DFT results

At the PET-MAD-S 1.6 (machine-learned potential) level, the Li<sub>2</sub>AgSn<sub>2</sub> (001) surface (I4<sub>1</sub>/amd, No. 141) (film thickness 9.9 Å) shows an E<sub>surf</sub> of 1.11 J m-2.